With DFT-PBEsol, we obtain for Mg5ZnS2Te4 (space group P3m1, no. 156) (ε_biax = +2.4% in the (0001) plane) (remark: without LO-TO splitting) a highest zone-center phonon of 361 cm-1.
Calculations on BAl4Sb5 (space group Cm, no. 8) with PET-OMat-S+D3(BJ) (machine-learned potential) (remark: without LO-TO splitting) yield a highest zone-center phonon of 523 cm-1.
Calculations on Na2Ge2O5 (space group C2/m, no. 12) with DFT-PBEsol (remark: without LO-TO splitting) yield a highest zone-center phonon of 852 cm-1.
Calculations on BaAg2Sn (space group R-3m) with DFT-HSE06 (remark: without LO-TO splitting) yield a highest zone-center phonon of 140 cm-1.